Computed values

TiTaVNbO8 in Pmm2 by optB88-vdW -> net magnetization 0.2 μB per atom
Ta2WMo2Si3 in C2/c, monoclinic, V(Si)× (next to 4 Mo, 2 Si and 4 Ta), 32-site supercell, all Δμ = 0 relative to the elemental phases by r²SCAN -> energy of formation 2.7 eV
Cu2ZnSiSTe3 in Cm, monoclinic, Cd(Zn), site fraction 1/4 by GGA-PBEsol -> substitution energy E_sub 0.1 eV
KClF2 in R-3m, (11-20) surface, 6.5 Å film by r2SCAN+D3(BJ)-ATM -> valence band maximum below the vacuum level 6.5 eV
HfNi2Cu in I4/mmm, tetragonal by AM05 -> N(E) within ~0.4 eV of EF 0.412 states/eV per atom
Zr2TiVN4 in R3m, rhombohedral, Fe(V), site fraction 1/4 by r2SCAN+rVV10 (remark: doubtful: it includes the strain energy of another functional's geometry) -> substitution energy E_sub 1.2 eV
In2Al2PSb3 in Cmm2, orthorhombic by HSE -> ρ_calc 4.785 g/cm3, mean distance to the closest neighbouring atom 2.573 Å, lattice parameter a 8.701 Å, unit cell dimension b 8.762 Å, cell parameter along the c axis 6.189 Å, average bond length from Sb to its 4 closest atoms 2.730 Å
Ti3Ir2Ge3 in P-62m, neutral Ge vacancy, 24-atom cell by GGA-PBEsol (remark: doubtful: the average over energy may be far from the value at the Fermi level itself, and can even change the other way) -> N(E) within ~0.4 eV of EF 0.676 states/eV per atom
MgHf2C (11-20) surface in R-3m, rhombohedral, 8.1 Å thick film by GGA-PBEsol -> surface energy σ 2.2 J/m^2
YSeO3F in P2_1/m, monoclinic by HSE -> lattice parameter a 4.391 Å, unit cell dimension b 7.006 Å, cell parameter along the c axis 6.563 Å, ρ_calc 3.882 g/cm3, mean distance to the closest neighbouring atom 1.855 Å, angle between the a and c axes of the conventional cell 95.48 deg
IrSn in P-3m1, Ge substituting for Ir, 1 in 18 by r2SCAN+SOC -> N(E) within ~0.4 eV of EF 0.466 states/eV per atom
Hf4TaSe10 in P-3m1, trigonal by rVV10 -> N(E) within ~0.4 eV of EF 0.225 states/eV per atom
Zr4NbPd3 in P4/mmm, (110) surface, 7.2 Å film by PET-MAD-S 1.6 (machine-learned potential) -> surface energy σ 1.7 J/m^2
Ti2MoAl3 in Cmmm, (100) surface, 8.1 Å film by v2-sregTM -> electron work function 4.2 eV
CaCuBi (110) surface in F-43m, cubic, 7.0 Å thick film by GGA-PBEsol -> mean distance to the closest neighbouring atom 2.745 Å, slab thickness d between the centres of the outermost atoms 5.458 Å, shortest interatomic distance d_min 2.578 Å
HfWMo2Si8 in Cmmm, orthorhombic, V(Si)× (next to 1 Hf, 4 Mo and 5 Si), 24 atoms/cell by HLE17 -> N(E) within ~0.4 eV of EF 0.448 states/eV per atom
MgPb6S7 in P-1, neutral Li interstitial, 28-atom cell by HSE -> computed widest DOS gap near the Fermi level EF 1.209 eV, computed energy gap between occupied and unoccupied states 0.000 eV
Pd2Te3 in R-3c, (10-11) surface, 8.6 Å film by GGA-PBEsol -> surface energy σ 0.6 J/m^2
YScTa2Ir4SbP3 in Pm, monoclinic by PET-OMAD-S (machine-learned potential) -> shear sound speed (polycrystalline) 2.236 km/s, elastic-constant Debye temperature TD 283.2 K
Sr2MnAsO6 in I4/m, tetragonal by GGA-PBEsol -> largest atomic spin magnetic moment 3.229 Bohr magnetons
ScAgAs2, (101) film, about 11 Å thick (on the ordered crystal's own axes), with Li for the outermost Ag by TASK -> electron work function 2.5 eV
Hg6As3PCl4 in P1, triclinic by vdW-DF-C09 -> conduction-band effective mass 0.30 m_e
Sc5Ga2Te in Fmmm, neutral Te vacancy, 32-atom cell, from the pure elements by LDA (remark: doubtful: it includes the strain energy of another functional's geometry) -> energy of formation 4.5 eV
Ga3Bi (0001) surface in P6_3/mmc, hexagonal, 11.5 Å thick film by PET-OMat-S (machine-learned potential) -> surface energy σ 0.3 J/m^2
ordered CdS0.75Te0.25 (010) surface in Cm, monoclinic, 4.2 Å thick film by HSE -> EA 3.3 eV
monoclinic zirconium(IV) oxide (110) surface in P2_1/c, monoclinic, 3.6 Å thick film by HSE -> EA 2.1 eV [observed: ZrO2 (phase not stated): electron affinity 2.4 eV]
In3Ga3B2As8 in Pm, monoclinic, Mg(In) (site 1 of 3), site fraction 1/6 by r²SCAN -> lattice parameter a 7.022 Å, unit cell dimension b 3.871 Å, cell parameter along the c axis 13.15 Å, mean dopant-site bond length (CN = 4) 2.557 Å, per-atom volume change ΔV/V0 -0.808 %
YPt6B2 in P6/mmm, neutral B vacancy, 54-atom cell by r²SCAN -> N(E) within ~0.4 eV of EF 0.320 states/eV per atom
CaB2S4 in Cccm, Sc substituting for Ca, 1 in 6 by GGA-PBEsol (remark: doubtful: the moment doesn't fit the electron count, so bands are partly filled on this k-mesh) -> computed widest DOS gap near the Fermi level EF 1.741 eV, computed energy gap between occupied and unoccupied states 0.000 eV
RuCo2Ni in P4/mmm, tetragonal, O(i)×, 32 atoms/cell by r²SCAN -> N(E) within ~0.4 eV of EF 0.791 states/eV per atom, DOS spin polarization near EF -30.09 %, net spin magnetic moment per cell 49.72 Bohr magnetons, largest atomic spin magnetic moment 2.129 Bohr magnetons
Ag2CuIn4 in C2/m, (100) surface, 11.9 Å film by HSE03 -> N(E) within ~0.2 eV of EF 0.313 states/eV per atom
SrAu2Al2, thin (100)-oriented layer, around 9 Å in thickness, indices relative to the ordered structure's axes by GGA-PBEsol -> lattice parameter a 4.312 Å, unit cell dimension b 11.31 Å, mean distance to the closest neighbouring atom 2.691 Å, height difference Δz between the highest and lowest atoms 6.323 Å